Calculations on La2SeF2Cl2 in R-3m (+1.2% uniaxial deformation along [1-100]) with HSE06+D3(BJ) yield a calculated smallest direct gap of 3.660 eV, an energy relative to the unstrained cell of 1.005 meV/atom and a uniaxial stress, positive in tension of 1.224 GPa.
With PBEsol+D3(BJ), we obtain for InAl2P3 in I-4m2 a calculated smallest direct gap of 1.672 eV.
With HSE06, we obtain for SnHfSi2O8 in Cmmm (on the lattice of SnGeSi2O8) a calculated smallest direct gap of 5.463 eV.
With r²SCANh, we obtain for CsInBr3 in Imm2 a calculated smallest direct gap of 3.697 eV.
In the lab, unstrained CdTe (cubic, F-43m) shows a band gap of 1.44 eV (direct). With DD-RSH-CAM, we obtain for zinc-blende CdTe in F-43m (under biaxial strain of +2% in the (110) plane, other dimensions fixed) a calculated smallest direct gap of 1.516 eV.
Experimentally, Cd0.75Hg0.25Te (alloy, F-43m) has an optical gap of 1.15 eV (film, electrodeposited as x = 0.72, annealed at 300 C with Hg loss, optical absorption). With HSE06, we obtain for ordered Cd0.75Hg0.25Te in Pmm2 a calculated smallest direct gap of 1.065 eV.
Calculations on Ag2O3 in Fdd2 with PBEsol0 yield a calculated smallest direct gap of 2.891 eV.
Calculations on Ca3SnSe4 in P4/mmm (at 2 GPa) with vdW-DF3-opt1 yield a calculated smallest direct gap of 0.275 eV.
With r2SCAN, we obtain for NaMgAsO4 in I-4 (at p = 5 GPa) a calculated smallest direct gap of 5.247 eV.
Calculations on Cs5AuO2Se in P4/mmm with GW (G₀W₀@HSE06) yield a calculated smallest direct gap of 2.489 eV.
With DD-PBE0, we obtain for LiN3 in R-3m a calculated smallest direct gap of 7.376 eV.
With HSE06, we obtain for HgIn4Sb4S in R3m (+1% uniaxial strain along [1-100]) a calculated smallest direct gap of 0.154 eV, an energy relative to the unstrained cell of 0.439 meV/atom and a uniaxial stress, positive in tension of 0.404 GPa.
Calculations on KLi6PO6 in R-3m with HSE03 yield a calculated smallest direct gap of 5.604 eV.
Calculations on CsAg2Cl2I in P21/m with GW (G₀W₀@r²SCAN) yield a calculated smallest direct gap of 4.086 eV.
Calculations on Ba2SeH2 in P-3m1 (at p = 2 GPa) with WC yield a calculated smallest direct gap of 2.169 eV.
Calculations on B3N2P in I-4m2 with GLLB-SC yield a calculated smallest direct gap of 2.369 eV.